Computed values

orthorhombic PbSr2Ge2 in Cmmm, No. 65; r2SCAN meta-GGA; germanium 4p occupation number per atom: 3.3; occupied Ge 4p band center relative to the Fermi level: -2.59 eV